Q: What does DFT (r2SCAN) give for Ti$_{3}$GaN$_{4}$ (P-6m2)?
A: The E$_{f}$ is -1.54 eV per atom.

Q: What does r²SCAN+rVV10 give for dicopper trioxide (Cu$_{2}$O$_{3}$) (Fdd2)?
A: The net magnetic moment μ is 0.00 μB per atom.

Task: estimate the DFT (r2SCAN) result for Mg2Ga2O3 (P2/m).
Answer: E$_{f}$ -2.15 eV per atom

Q: What does DFT (r2SCAN) give for Sn$_{2}$NbLa (Amm2)?
A: The net magnetic moment μ is 0.00 μB per atom.

Q: What does hybrid DFT (HSE06) give for RuCuBaO$_{5}$ (P4$_{2}$/mmc)?
A: The calculated energy band gap is 2.26 eV.

Q: What does r²SCAN+U give for calcite-type nickel(II) carbonate?
A: The calculated minimum direct band gap is 4.12 eV.

Q: What does DFT (r2SCAN) give for Co$_{3}$CrP$_{2}$ (P2$_{1}$/m)?
A: The volume per atom is 11.1 Å^3/atom.

Q: What does DFT (r2SCAN) give for IrScFe$_{2}$O$_{6}$ (P-3m1)?
A: The maximum local magnetic moment is 3.59 Bohr magnetons, the net magnetization is 0.00 T and the min(E$_{non}$-FM) − E$_{FM}$ is -256 meV per magnetic atom.

Q: What does DFT (r2SCAN) give for Au2Al3Si5 (P2/c)?
A: The volume per atom is 19.3 Å^3/atom.

Q: What does r²SCAN+rVV10 give for Mo$_{4}$Ga$_{4}$BiSb$_{3}$Se$_{20}$ (P1) (no spin)?
A: The crystal density is 5.86 g/cc and the energy of cohesion is 3.71 eV per atom.

Q: What does r²SCAN+rVV10 give for K7Mg3Os2Ta2O12F9 (P4/nmm)?
A: The E$_{f}$ is -2.82 eV per atom.

Task: estimate the r²SCAN+rVV10 result for CuSc2O4 (P21/c).
Answer: E$_{f}$ -2.98 eV per atom

Q: What does DFT (PBEsol) give for SnAuCu$_{2}$(101) surface (Pmmn)?
A: The vacuum work function is 4.40 eV.

Q: What does r²SCAN+U give for K$_{2}$Fe$_{2}$VO$_{9}$P (C2/m)?
A: The net magnetic moment μ is 0.00 μB per atom.

Q: What does r²SCAN+rVV10 give for SnTl$_{4}$S$_{4}$(001) surface (P2/m)?
A: The specific surface energy is 0.17 J m-2.

Q: What does hybrid DFT (HSE06) give for C$_{5}$N (R-3c)?
A: The calculated energy band gap is 1.63 eV.